Calculated properties

When Mg3Pd12Sn in P4/mmm is calculated with r²SCAN, the Fermi-level DOS including spin-orbit effects is 0.78 per eV per atom.
We ran r²SCAN on Cu3Ag2Au3 in Immm and found that its Fermi-level DOS including spin-orbit effects is 0.28 per eV per atom.